Computed values

| crystal | space group | theory | pressure shift rate of the highest-frequency vibrational mode [cm-1/GPa] | −d ln ω_max/d ln V | minimum mode Grüneisen parameter for frequencies at or above 50 cm-1 | B_0 [GPa] |
|---|---|---|---|---|---|---|
| tetragonal B₂C₂Er | P4/mbm | DFT (r2SCAN) | 5.4 | 0.67 | -0.12 | 169 |